## Fe3Pd6Cu2 (C2/m)
r2SCAN results
Fe 3d partial density of states at the Fermi level per eV per Fe atom: 0.80
Pd 4d partial density of states at the Fermi level per eV per Pd atom: 0.28
Cu 3d partial density of states at the Fermi level per eV per Cu atom: 0.13